SOGGA run on PtPd2NiGe4 in Pm (remark: without LO-TO splitting) finished: highest-frequency Γ mode without LO–TO splitting = 267 1/cm